{"compound": "Mg2SnSiO6", "space_group": "C2/m, monoclinic", "method": "AM05", "remark": "doubtful", "harmonic mean of the directional hole effective masses [m₀]": 1.918}
{"compound": "Ag2B2Se3S", "space_group": "P1", "method": "evGW0@PBEsol", "calculated band-gap energy [eV]": 2.26}